Calculated properties

Janus SnSSe, two-dimensional structure, 3 layers by PBE+D3(BJ) (remark: doubtful) -> VBM depth below vacuum 5.6 eV
potassium chromium disulfide in R-3m by MACE-MPA-0 (machine-learned potential) -> ΔHf -0.9 eV atom⁻¹